Crystal  Symmetry  System  Method  Remark  Result
F-terminated α-cristobalite SiO<sub>2</sub>(101) (4.9 F nm⁻²)  -  etch step (*O)SiF3 + HF(g) + NH3(g) → *OH + NH3(g) + SiF4(g) (HF breaking the last Si-O back bond, with NH3 as the proton's relay; once the site has reacted with 2 HF), 1.63 nm² cell  RPBE//r2SCAN+rVV10  r2SCAN+rVV10 missed its lab check on barriers; a barrierless path may exist; a higher saddle may lie on the way; the saddle covers only a later part of the step  activation energy relative to the start of the reaction path 0.41 eV; E<sub>TS</sub> (relative to separated reactants) -0.30 eV; effective activation energy E<sub>a</sub>,eff (largest rise from any state to any subsequent state, desorption included) 0.41 eV
amorphous 4:1:1 indium-gallium-zinc oxide  -  O atom (bonded to 4 In; 3.21 Å from the defect) at an O vacancy with one H 2.5 Å away (charge -1; as H on metal; the missing O was bonded to 4 In; the metals nearest to the vacant site are In at 1.9 Å, In at 2.0 Å, In at 2.0 Å, In at 2.4 Å and In at 3.7 Å)  HSE06 on r2SCAN geometries  such values missed their lab check; a learned potential made the glass; the structure isn't a minimum in HSE06; it may ionize in a larger cell; metals trap two of the electrons, and in HSE06 such forms are almost never as stable as charge +1; includes a lasting rearrangement of the glass  ¹⁷O NMR quadrupolar coupling parameter C_Q -2.45 MHz
GaN(10-10) with 1 ML OH atop surface Ga and 1 ML H atop surface N (one per site)  -  band of the torsion of OH bonded to Ga (5 modes per cell), 1.0 nm² cell  DFT-PBEsol  not checked against measurements  absolute IR intensity A per cell (E-field perpendicular to the surface) 31 km/mol
bare Rh(111)  -  recoil ejection of Rh from the surface, kick along the outward normal to the Rh atom, which has 9 Rh-Rh bonds to the surface and is outermost, 0.75 nm² cell at 0 K  RPBE on r2SCAN geometries  the same calculation in r2SCAN missed its lab check on differences between elements' cohesive energies  rigid dissociation energy for loss of neutral Rh (no atoms relaxed) 6.13 eV
HfO2  Pca21  Al on Hf's site next to a vacancy of O, charge 0, spin 1/2, on the O site with 4 Hf at a mean 2.18 Å, about C1 symmetry, nucleus: Hf with 7 O at 2.06 to 2.25 Å, 3.75 Å from the atom with the most spin  r2SCAN on HSE06 geometries  hardly checked against measurements for such a metal; the electron may be partly the host's own; the orbital term is left out, and may be large; the isotropic part lacks core polarization  isotropic component of the ¹⁷⁷Hf hyperfine tensor 15.0 MHz; ¹⁷⁷Hf anisotropic hyperfine parameter b (A∥ = a + 2b) 0.57 MHz
GaAl3P4  P-43m  interstitial F, an ordered alloy  DFT-HSE06  -  distance between F and its nearest neighbor P in the +1 charge state 1.75 Å
Cu  Fm-3m, no. 225  vacancy-mediated potassium diffusion, on Cu's site, paired with a vacancy of Cu  DFT-r2SCAN  not checked against measurements  migration energy for three-dimensional diffusion 1.24 eV; highest transition-state energy among the impurity hops, referenced to the ground-state impurity–vacancy complex 1.24 eV; E<sub>b</sub>(solute–vacancy), with E<sub>b</sub> > 0 for attraction 1.16 eV
amorphous InZnO_x (In/Zn = 1/5)  -  Zn atom (bonded to 4 O; 2.90 Å from the defect) at an O vacancy with one H 2.2 Å away (charge -1; as H on metal; the missing O was bonded to 4 Zn; the metals nearest to the vacant site are Zn at 1.6 Å, Zn at 1.6 Å, Zn at 1.9 Å, Zn at 2.3 Å and Zn at 3.4 Å)  LAK on r2SCAN geometries  such values missed their lab check; a learned potential made the glass; it may ionize in a larger cell; metals trap two of the electrons, and in HSE06 such forms are almost never as stable as charge +1  zinc-67 quadrupolar coupling C_Q -17.0 MHz
amorphous Al2O3 with 7.2 OH per nm²  -  C atom (in a molecule with no bond to the surface; bonded to 2 H and 2 C) of intact adsorbed (2,4-dimethylpentadienyl)(ethylcyclopentadienyl)ruthenium, coverage 0.90 per nm²  r2SCAN ΔSCF on r2SCAN+rVV10 geometries  not checked against measurements; one small patch, and a learned potential made the glass; the surface is metastable, as it has a lower form  core-level C 1s binding-energy shift (relative to C bonded to 2 H and 2 C in gaseous Ru(EtCp)(dmpd)) -0.55 eV; initial-state part of the C 1s shift (relative to C bonded to 2 H and 2 C in gaseous Ru(EtCp)(dmpd)) 0.22 eV; final-state (screening) part of the C 1s shift (relative to C bonded to 2 H and 2 C in gaseous Ru(EtCp)(dmpd)) -0.77 eV
hydroxyl-covered wurtzite-type ZnO(0001) bearing 5.6 bridge-bonded OH groups per square nanometer  -  surface O atom (bonded to H and 2 Zn; donating an H bond to O; 0.2 Å above the adsorbate-free surface's top heavy atom; one of 2 alike) beside the adsorbed product of the step O-InMe(dmp)* + H2O → O-In(OH)(dmp)* + CH4 (earlier: InMe2(dmp) binds at O-H and loses Me as CH4; dmp = 3-dimethylaminopropyl), coverage 0.92 per nm²  HSE06 ΔSCF on r2SCAN+rVV10 geometries  its lab check passed, but had no case like this; the slab has an unscreened polarization field; the slab's own field lowers the top's lines by roughly 0.2 eV against the substrate's; the product may have lower forms  BE(O 1s) relative to E<sub>vac</sub> of the surface prior to adsorption (single-line experimental calibration) 533.93 eV; oxygen 1s core-electron binding energy shift (ΔCEBE) from the same level in the substrate 0.82 eV
third transition state in the aqueous cleavage of the Si-Si bond of Si(OH)3-Si(SiH3)2GeH3 (a cluster model of SiGe) by HF2⁻  -  3 further explicit waters, etchant at 1 mol/L, associative path; at this point: H transfer  B3LYP-D4/C-PCM  -  length of the Si–Si bond to the leaving group 4.696 Å; imaginary frequency (absolute value) 853 cm^-1
magnesium oxide (MgO)  Fm-3m, no. 225  Pt<sub>Mg</sub>, charge +1, spin 1/2, about D4h symmetry, nucleus: Mg with 6 O at 2.07 to 2.18 Å, 4.24 Å from the atom with the most spin, mean of 4 alike  DFT-HSE06  the isotropic part lacks core polarization  ²⁵Mg Fermi contact term a<sub>iso</sub> -0.51 MHz; b(²⁵Mg) = (A∥ − a)/2 -0.09 MHz
Mo  Im-3m, no. 229  Cl_Mo + N_i defect complex, 108-site supercell, 2.41 Å apart, sharing no host neighbours, N beside 5 Mo  PBEsol on rescaled r2SCAN geometries  not checked against measurements; the interaction reaches far, so further shells and periodic images may matter  binding energy E<sub>b</sub> (positive values indicate an attractive interaction) 1.208 eV
amorphous In-Zn oxide (In:Zn = 1:1)  -  In atom (with a share of the trapped electrons; neighbours O at 2.10, 2.13 and 2.24 Å; nearest metal In at 3.11 Å; 2.22 Å from the defect) at interstitial H (charge -1; as a hydroxyl; nearest metals In at 2.2 Å, Zn at 2.3 Å, Zn at 2.3 Å, Zn at 2.5 Å and Zn at 2.8 Å)  DFT-r2SCAN  a learned potential made the glass; it may ionize in a larger cell; metals trap two of the electrons, and in HSE06 such forms are almost never as stable as charge +1  increase in s-electron count within the atomic sphere relative to the same atom without the defect 0.20
bare θ-TaN(0001), ending in Ta  -  ordered monolayer of the carboxylic acid C9H18O2 (R-COOH → RCOO* + ½ H2, R = octyl)  optB88-vdW on rev-vdW-DF2 geometries  this kind of calculation missed its lab check; at one density or more, a carboxylate has bent over, and binds through its carbon too  surface coverage that minimizes the energy per molecule (out of 3.84, 4.48 and 5.38) 3.84 molecules/nm²
monoclinic ZrO<sub>2</sub>  -  F<sub>i</sub>-Al<sub>Zr</sub> complex, charge -1, spin 1/2, about C1 symmetry  r2SCAN on HSE06 geometries  this charge is never the stable one  N↑ − N↓ summed over all Al atoms 0.00 electrons; N↑ − N↓ summed over all F atoms 0.00 electrons; N↑ − N↓ summed over all O atoms 1.03 electrons; N↑ − N↓ summed over all Zr atoms -0.04 electrons